The (11-20) face of CaHfO2F2 (#160) (5.5 Å film) was studied in PBE, where its conduction band minimum below the vacuum level equals 2.40 eV. The (10-11) surface of GeSb2Te4 (R-3m) (3.7 Å film) was studied in PBEsol, where its E_surf equals 0.43 J/m².